First-principles data

With r2SCAN, we obtain for Ag replacing Al in luzonite AlGa3As4 (No. 215) (alloy with ordered site occupancies) a shortest Ag–As bond length, q = -1 of 2.52 angstrom, an Ag off-site displacement, q = -1 of 0.02 angstrom, a shortest Ag–As bond length, q = -2 of 2.51 angstrom and an Ag off-site displacement, q = -2 of 0.01 angstrom.